Mo2 Nb1 S8 Ti1 (P$\bar{6}$m2, No. 187), cell parameters taken from ZrNbMo$_{2}$S$_{8}$ by r²SCAN+D3(BJ) → density of states within about 0.4 eV of the Fermi level 0.328 states/eV per atom
ordered Hf$_{0.25}$Zr$_{0.75}$CoPtIn (P$\bar{4}$3m, No. 215) by LAK → density of states within about 0.4 eV of the Fermi level 0.225 states/eV per atom, spin polarisation near the Fermi level 45.41 %, largest spin moment on one atom 1.867 μB
AgAlTe2 (Cm) by DFT (PBEsol) (remark: doubtful: it relaxed to a cell whose proportions differ from the given one's by over 8%) → density of states within about 0.4 eV of the Fermi level 0.185 states/eV per atom, energy relative to the I-42d order 106.6 meV/atom
CuAu-type copper indium sulfide by hybrid DFT (HSE06) → onset of strong absorption (10 per μm) 2.785 eV, reflectance at 589 nm 20.72 %, refractive index at 589 nm 2.655, extinction coefficient at 589 nm 0.187, refractive index at 193 nm 2.402, extinction coefficient at 193 nm 1.413; vs observed: CuInS2 (chalcopyrite, I-42d): refractive index = 2.6
Sr$_{2}$FeWO$_{6}$ (strontium iron tungstate) (Fm$\bar{3}$m, No. 225), NM calculation by DFT (PBEsol) → calculated band gap 0.57 eV
Cr1 Fe2 Ru1 (P4/mmm, No. 123), +1.6% axial strain in the [110] direction by DFT (PBEsol) (remark: doubtful) → mean transverse strain -0.361 %
Ag2 Al4 Cu1 Ni1 (P3m1, No. 156) by PET-OMat-S (machine-learned potential) → energy of formation -0.19 eV/atom
C2 N4 O4 S3 (C2/c, No. 15), under an applied pressure of 4.5 GPa by rVV10 → lowest optical phonon at the zone centre (negative if imaginary) 61.52 cm⁻¹